Computed values

r2SCAN on r2SCAN+rVV10 geometries gives a slab model of the monoclinic Hf0.5Zr0.5O2 (-111) surface (P21/c, free-standing, 6 cation layers) (Hf and Zr in alternate planes, bare, 2 Lu on Hf sites and 1 O vacancy per 44 Å² cell, dopants in the outermost cation layer) (remark: the same calculation in r2SCAN+rVV10 missed its lab check) a ΔE_seg(Lu) relative to the middle of the film, < 0 if favorable of -0.830 eV per Lu.